Simulation summary

PBEsol gives CuNi2Zr in I-4m2, no. 119 a bulk modulus of 176 GPa.
PBEsol gives Al3CuRh2 in P4/mmm, no. 123 a bulk modulus of 181 GPa.
PBEsol predicts that Cd2Ir in Fm-3m, no. 225 has a bulk modulus of 108 GPa.
SevenNet-l3i5 (machine-learned potential) predicts that MgZn3Ge2O8 in R-3m has a bulk modulus of 164 GPa.